We ran harmonic transition-state theory on rev-vdW-DF2 on CH₃CH₂I* → CH₂CH₂I* + H* on Cp-precovered Ir(111) (1.9 Cp/nm²) (surface cell area 1.61 nm²) (remark: this method missed its lab check on clean surfaces' barriers; the layer has a lower arrangement that the search missed; any barrier to entering the layer is left out; further bonds break past the saddle) and found that its decadic logarithm of the reactive sticking coefficient at 300 °C in the absence of blocking by the layer is 0.0. When (111) cleavage through a layer of substitutional P on Ge sites in cubic Ge (space group Fd3̄m) (1 P per 4 primitive in-plane unit cells (planar density 1.79 × 10¹⁴ cm⁻²), electrically neutral cell, fracture plane between layers initially 2.46 Å apart) is calculated with r²SCAN, the cleavage stress σ at an opening of 2.2 Å (unrelaxed) is 1.92 GPa. When a wurtzite-phase Al₀.₆₇Sc₀.₃₃N (0001) layer between two grounded Ru (0001) contacts (8 cation planes thick, ordered alloy with zigzag chains of the rarer cation, hcp Ru strained to fit the film, abrupt single-domain model, with 1/3 N added for each outermost cation at its top interface, polarized toward the top interface, at the interface that the polarization points away from) is calculated with r2SCAN+rVV10 (remark: not checked against measurements), the areal density of N(film)–Ru(electrode) contacts is 16.9 per nm², the minimum d(N–Ru) across the interface (film N, electrode Ru) is 2.06 angstrom, the mean separation of film N and electrode Ru atoms in contact across the interface is 2.28 angstrom, the areal density of Al(film)–Ru(electrode) contacts is 13.3 per nm², the minimum d(Al–Ru) across the interface (film Al, electrode Ru) is 2.68 angstrom and the mean separation of film Al and electrode Ru atoms in contact across the interface is 2.91 angstrom. When the loss of one H atom from adsorbed CH₃OH to the Mo(321) surface, leaving CH₃O* and H*, at a CH₂CHCH₂ precoverage of 2.7 per nm² (surface cell area 1.11 nm²) is calculated with optB88-vdW//rev-vdW-DF2 (remark: the same calculation in rev-vdW-DF2 missed its lab check on clean surfaces' barriers; any barrier to entering the layer is left out), the transition-state level on the energy profile, with the gas-phase reactant as zero is -0.66 eV. We ran r2SCAN on r2SCAN+rVV10 geometries on a C atom (in a molecule with no bond to the surface; bonded to 3 H and O; one of 3 alike) of intact adsorbed SiPh(OMe)3 on β-Si₃N₄(0001) termination carrying 6.0 NH₂ + 6.0 NH per nm² (at a coverage of 0.67/nm²) and found that its ground-state q_Bader(C) is 0.49 e, its q_Bader(C) with the core hole (hole charge included) is -0.57 e, its core-hole-induced increase in the adsorbate's Bader electron count (overestimates CT) is 0.05 and its highest minus lowest initial-state C 1s core-level shift (CLS) among like atoms is 0.19 eV. When Sn hopping between interstitial positions in cubic RuSi (space group Pm3̄m) is calculated with r²SCAN, the net Bader charge of the Sn atom in the transition state is 0.24 e, the magnetic moment of Sn at the transition state is 0 Bohr magnetons, the defect relaxation volume in the saddle-point configuration is 38.5 Å³, the minimum Sn-Si distance at the transition state is 2.31 angstrom and the minimum Sn-Ru distance at the transition state is 2.39 angstrom. We ran TASK on nitrogen vacancy near the interface of (0001)-oriented Al₀.₂₅Ga₀.₇₅N with Al₂O₃ (d = 6.1 Å from interface 2 into Al₀.₂₅Ga₀.₇₅N, (0001̄) N-face of Al₀.₂₅Ga₀.₇₅N abutting Al₂O₃, NN: 4 Ga) (remark: one site in one model; a metastable level in HSE06; not converged with the cell's size; the same calculation in HSE06 missed its lab check) and found that its (+3/+2) charge transition level above the VBM of Al₀.₂₅Ga₀.₇₅N is 0.48 eV. We ran TASK on interstitial O near the interface of SiO2 on 4H-SiC(11-20) (0.8 Å into the amorphous SiO2 from interface 1, bonded to 2 Si at charge 0, bonded to 2 Si at charge -2) (remark: one site in one model; includes a wider rearrangement of the stack; the defect moves or rebonds away from this site; not converged with the cell's size; its depth differs with its charge; the same calculation in HSE06 missed its lab check) and found that its 0/-2 trap level above the valence band edge of 4H-SiC is 1.54 eV. We ran PBE0-D3(BJ)/SMD//B3LYP-D4 with no outer waters on the aqueous conversion of [Zn(NH2OH)3(H2O)3]²⁺ (octahedral, singlet, ligand bound by 1 O on N and 2 amine N, protonated at O on N ×2 and amine N) to [Zn(NH2OH)3(H2O)2]²⁺ (trigonal bipyramidal, singlet, ligand bound by 3 amine N, protonated at O on N ×3) (balanced by liquid water; ligand, in any protonation state: hydroxylamine) (remark: not checked against measurements) and found that its standard ΔG at 25 °C is 4.5 kJ mol⁻¹. When an As atom (bonded to 1 Ga at 2.52 Å and 2 In at 2.59 to 2.63 Å; 2.7 Å from the defect's centre; 1.9 Å into the In0.5Ga0.5As from the interface) at a Ga dangling bond (backed by two As and one O) with Si in place of the Ga (charge 0; 0.2 Å into the In0.5Ga0.5As from the interface) in a stack of Al₂O₃-covered, cation-terminated In₀.₅Ga₀.₅As(001) is calculated with PBEsol ΔSCF on HSE06 geometries (remark: atoms' shifts narrowly missed their lab check; one small model of the interface; the alloy is an ordered stand-in), the As 3d binding energy shift referenced to the average in the interior of defect-free In₀.₅Ga₀.₅As is 0.03 eV, the initial-state part of ΔEB(As 3d) w.r.t. the mean EB of interior sites in In₀.₅Ga₀.₅As with the defect absent is 0.06 eV and the total As 3d BE shift minus its initial-state part (ref. mean line inside defect-free In₀.₅Ga₀.₅As) is -0.03 eV. When the recoil ejection of F from the surface of TiN(111), with a full layer of F in the places of the next N (momentum imparted along the outward normal to F lying 0.02 Å below the uppermost atom and held to the surface by 3 F-Ti bonds, 0.93 nm² surface cell at 0 K) is calculated with r2SCAN+rVV10 on r2SCAN geometries (remark: not checked against measurements), the rigid dissociation energy for loss of neutral F (no atoms relaxed) is 6.52 eV. When the O atom (of those within 4 Å) whose 1s level changes most at an O vacancy (charge 0) in amorphous In-Ga-Zn-O (In:Ga:Zn = 2:1:1) is calculated with LAK with a full core hole on r2SCAN geometries (remark: such values missed their lab check; a learned potential made the glass; some sites may ionize in a larger cell; some sites include a lasting rearrangement of the glass), the avg. O K-edge XAS ΔE_onset (3 sites bonded to 3 In + 1 Zn, ref. same atom without defect) is -0.05 eV, the average defect-induced shift in the absorption onset of the O K edge, same atom with and without the defect, for the 3 absorbing sites bonded to 4 In is -0.18 eV, the edge-onset shift of the O K-edge X-ray absorption, same atom with versus without the defect, mean over 3 sites bonded to 1 In, 1 Ga and 2 Zn is -0.22 eV, the O K-edge absorption centroid shift relative to the same atom without the defect, averaged over 33 sites is -0.03 eV, the ΔE_centroid (O K-edge XAS, same atom with defect minus without, min over 33 sites) is -0.50 eV and the shift in the center of gravity of the O K-edge absorption spectrum relative to the same atom in the defect-free structure, highest value among 33 sites is 0.52 eV. When near-interface O vacancy in HfSiO₄/Si(001) (0.9 Å into the amorphous HfSiO4 from interface 1, the upper (001) face of Si against HfSiO4, total charge 0, reaction: Si-Si + H2 → Si-H + H-Si) is calculated with RPBE (remark: one path at one site in one model; not checked against measurements), the energy of the reaction-path starting point relative to the neutral site and H₂ at infinite separation is 0.52 eV, the apparent activation energy relative to the separated neutral site and gas-phase H₂ is 1.93 eV and the final-state energy relative to the isolated neutral site and gas-phase H₂ is 0.21 eV. We ran HSE06 on Mn on the B site (MnB) in cubic BAs (spin-polarized, total moment 3 μB at charge state +1 and 4 μB at charge state 0) (remark: may be a broken-symmetry spin state) and found that its ΔQ (+1/0) is 1.24 amu^½ Å and its largest atomic displacement between the +1 and 0 charge states is 0.05 angstrom. We ran HSE06 on r2SCAN+rVV10 geometries on antipolar orthorhombic (Pbca) HfO2 with Gd on 6.25% of the cation sites and compensating vacancies on 1.56% of the O sites (clamped to the polar phase's (111) plane at +1% biaxial strain, in its own lowest orientation, one quasi-random Hf30Gd2O63 cell) (remark: not checked against measurements; 4f levels left out) and found that its HOMO energy relative to the polar Pca2_1 film, anion-aligned is -0.10 eV and its E_CBM − E_CBM(polar Pca21 film), aligned at the anions is 0.57 eV. We ran r2SCAN on r2SCAN+rVV10 geometries on a surface Ti atom (bonded to 6 O; 1.5 Å below the adsorbate-free surface's top heavy atom) beside intact adsorbed SiCl4 on hydroxylated (001) face of anatase-phase TiO₂ bearing 4.7 terminal OH groups per square nanometer (at a coverage of 0.78/nm²) (remark: the real surface's full reconstruction is left out) and found that its ground-state q_Bader(Ti) is 2.34 e. We ran HSE06 on vanadium on the Si site complexed with the C vacancy in 4H-SiC (space group P6₃mc) (4H polytype, charge +1, spin 1, on the hexagonal site of C and the hexagonal site of Si, about C3v symmetry, nucleus: Si with 3 C at 1.86 Å, 2.95 Å from the atom with the most spin, mean of 3 alike) and found that its Voronoi atomic spin population ρ is 0.035 electrons, its spin-up minus spin-down p occupation in the atom's PAW sphere is 0.007 electrons and its Nd↑ − Nd↓ in the atom's PAW sphere is 0.004 electrons. We ran PBEsol on Be diffusion along the coincidence-site-lattice interface between Rh(111) and O-terminated α-quartz SiO₂(0001) (13:4 lattice match, 13.9° rotation, strains of -1.5% and -1.5% in SiO₂) (remark: the same calculation in r2SCAN missed its lab check; an idealized interface) and found that its solute segregation energy from the preferred site in bulk rhodium (negative for binding) is -2.85 eV. We ran BEEF-vdW on rescaled rev-vdW-DF2 geometries on penetration of atomic chlorine into the silicon-terminated (101̄2) surface of NbSi₂ (1.0 chlorine atoms nm⁻², surface to subsurface (depth ≤ 2.15 Å), most stable site in each region) (remark: not checked against measurements; a host atom moved far off its site; a lower route may have been missed) and found that its overall energy barrier without zero-point correction is 6.96 eV. We ran r2SCAN ΔSCF on r2SCAN+rVV10 geometries on a C atom (bonded to 2 F, and to 2 Ru of the surface) of intact adsorbed CF2 on (2×2)-O/Ru(0001) (0.25 ML, hcp hollow) (at a coverage of 0.99/nm²) (remark: not checked against measurements; at best metastable, as a reacted form is lower) and found that its XPS chemical shift of C 1s vs. C bonded to 2 F in CF₂(g) (adsorbate-free surface work function added) is -6.27 eV, its carbon 1s chemical shift (initial-state part, relative to carbon bonded to 2 F in CF₂ vapour, after adding the work function of the surface without adsorbates) is -0.44 eV and its final-state (FS) term of the C 1s CLS (ref. C bound to 2 F in CF₂ gas, adsorbate-free surface WF added) is -5.83 eV. We ran harmonic transition-state theory on rev-vdW-DF2 on the reaction Cu(P(CH3)3)(Cp)* → Cu(Cp)* + P(CH3)3* on Al-terminated θ-CuAl2(001) precovered with 15.9 Al per nm² (surface cell area 1.83 nm²) (remark: this method missed its lab check on clean surfaces' barriers; may be too fast, as any rise to the separated fragments isn't counted) and found that its log10 of the reaction probability per gas-surface collision at 300 °C is 0.0. When the P-Li pair (P_N–Liᵢ) in wurtzite GaN (charge state +1) is calculated with r²SCAN (remark: such values missed their lab check, which had only other elements), the average change in gallium 2p binding energy from its perfect-crystal value for 2 atoms 1.9 Å from the defect center (initial-state approximation) is 0.79 eV, the initial-state shift in Ga 2p core-electron binding energy (ΔCEBE) from its perfect-crystal value, for a single atom 2.6 Å from the defect center is 0.76 eV, the initial-state shift in Ga 2p core-electron binding energy (ΔCEBE) from its perfect-crystal value, for a single atom 2.9 Å from the defect center is 0.71 eV, the initial-state shift in Ga 2p core-electron binding energy (ΔCEBE) from its perfect-crystal value, for a single atom 3.0 Å from the defect center is 0.44 eV, the initial-state shift in Ga 2p core-electron binding energy (ΔCEBE) from its perfect-crystal value, for a single atom 3.3 Å from the defect center is 0.42 eV and the average change in gallium 2p binding energy from its perfect-crystal value for 2 atoms 3.5 Å from the defect center (initial-state approximation) is 0.57 eV. We ran r2SCAN+rVV10 on polar orthorhombic (Pca21) Hf0.75Zr0.25O2 with Ca on 3.12% of the cation sites and compensating vacancies on 1.56% of the O sites (stress-free, one quasi-random Hf23Zr8CaO63 cell) and found that its volumetric mass density is 9.120 g/cm^3 and its effective frequency of the polar lattice vibrations is 307 cm⁻¹. We ran PBEsol + harmonic transition-state theory on rescaled r2SCAN geometries and vibrations on I hopping between interstitial positions in orthorhombic RhSi (space group Pnma) (kick-out configuration with I in place of Si at the energy minimum, transport along the fastest axis [010]) (remark: not checked against measurements; the lowest interstitial has a host atom off its site, which may take a high barrier to reach; the small cell strains the interstitial, raising its energy; the small cell strains the saddle, raising its energy; one saddle of the network is mostly a move of host atoms, with an assumed prefactor; a lower path may have been missed; most of the impurity would be trapped at vacancies, so a measured diffusivity would be lower) and found that its log10 diffusivity (m²/s, T = 100 °C) is -42.6, its log10 diffusivity (m²/s, T = 400 °C) is -26.7, its log10 diffusivity (m²/s, T = 800 °C) is -19.2, its Arrhenius activation energy Ea of diffusion at 400 °C is 2.66 eV and its log₁₀ of the diffusivity prefactor in m²/s at 400 °C is -6.7. When the aqueous oxidation of the Ge-Ge bond of Ge(OGeH3)(GeH3)2-GeH3 (a cluster model of germanium under its native oxide) by H2O2 (extra explicit H2O: 3, etchant: 1 mol/L, mechanism: one-step oxidation) is calculated with ωB97M-V/C-PCM//B3LYP-D4 (remark: this method missed its lab check; the change with temperature is unreliable; ωB97M-V's barriers for Ge and SiGe are far above those from measured etch rates), the log10 of the per-bond transition state theory rate in s⁻¹ at 80 °C in 1 M etchant is -11.2. We ran PBEsol on r2SCAN+rVV10 geometries on a free-standing (101) film of 6 cation layers cut from tetragonal (P42/nmc) Hf0.5Zr0.5O2 (indexed on a 3.6 × 3.6 × 5.2 Å cell, Hf and Zr in alternate planes, with 2 H2O taken up on each face, doped with 1 La for Hf and 1 interstitial H per 45 Å² cell, dopants in the middle layers) (remark: not checked against measurements) and found that its doping reaction energy (reactants: H₂O and hexagonal La₂O₃, by-product: monoclinic HfO₂) is 0.063 eV per La. When a dangling bond on an As atom bonded to two Ga and one As, near the interface of Al₂O₃ deposited on the As-terminated GaAs(001) surface (1.6 Å into the GaAs from interface 2, the lower As-terminated (001) face of GaAs against Al2O3, total charge 0, reaction: As-H + H′2 → As-H′ + HH′) is calculated with HSE06 (remark: one path at one site in one model; an end point may not be fully relaxed; the path dips below its end; not checked against measurements), the final-state energy relative to the isolated neutral passivated site and gas-phase H₂ is 0.29 eV. We ran optB88-vdW//rev-vdW-DF2 on the surface reaction H₂O_ad → OH_ad + H_ad on Si-terminated WSi₂(112) (tetragonal phase) in the presence of 14.5 coadsorbed O per nm² (surface cell area 1.24 nm²) (remark: the same calculation in rev-vdW-DF2 missed its lab check on clean surfaces' barriers; the layer has a lower arrangement that the search missed; the surface itself rearranges; the layer rearranges into a higher form than its reference, and a lower one may exist; may include a further rebuilding of the surface; any barrier to entering the layer is left out; only an estimate, as no saddle converged) and found that its transition-state level on the energy profile, with the gas-phase reactant as zero is 0.28 eV. We ran PBEsol + Kubo-Greenwood on randomly distributed substitutional Nb on Al sites in cubic Al (space group Fm3̄m) (N_defects/N_sites = 5.8/100, static ions, directional average) and found that its residual resistivity ρ0 is 41.8 uOhm cm and its specific residual resistivity of the defects ρ0/c is 7.2 μΩ cm per % of sites. We ran r²SCAN on a Zn atom (bonded to 4 O; 3.50 Å from the defect) at interstitial H (charge +1; as a hydroxyl; nearest metals Zn at 2.4 Å, Zn at 2.5 Å, In at 2.7 Å, In at 2.7 Å and Zn at 3.0 Å) in amorphous In-Zn oxide (In:Zn = 1:2) (remark: not checked against measurements; a learned potential made the glass; without the cell's charged background, about 0.2 eV higher per unit of positive charge; with the core hole its sign may differ) and found that its initial-state Zn 1s core-level binding energy shift relative to the Zn average in the defect-free film is 0.00 eV and its initial-state zinc 1s core-electron binding energy minus that of the same atom without the defect is 0.04 eV. When a vacuum-separated ZrO₂ (001) slab containing 6 cation layers and constructed from the monoclinic structure (space group P21/c) (1 Y_Zr and 1 H_i in a bare 2×1 cell of 54 Å², dopants in the first subsurface cation layer) is calculated with r2SCAN+rVV10 (remark: not checked against measurements), the average ECN of Y is 6.3, the average Y–ligand distance in the first coordination shell is 2.309 angstrom, the mean Y Bader charge is 2.24 e, the closest Y···H contact distance is 3.02 angstrom and the average change in bond vectors far from the dopants is 0.02 angstrom. When an O atom (bonded to 4 Zn; 3.40 Å from the defect) at an O vacancy (charge +2; the missing O was bonded to 4 Zn; nearest metals Zn at 1.9 Å, Zn at 2.1 Å, Zn at 2.4 Å, Zn at 2.9 Å and Zn at 2.9 Å) in amorphous indium-zinc oxide (1:3 In:Zn) is calculated with r²SCAN (remark: not checked against measurements; a learned potential made the glass; without the cell's charged background, about 0.2 eV higher per unit of positive charge; with the core hole its sign may differ), the initial-state O 1s core-level binding energy shift relative to the O average in the defect-free film is 0.33 eV and the initial-state oxygen 1s core-electron binding energy minus that of the same atom without the defect is 0.11 eV.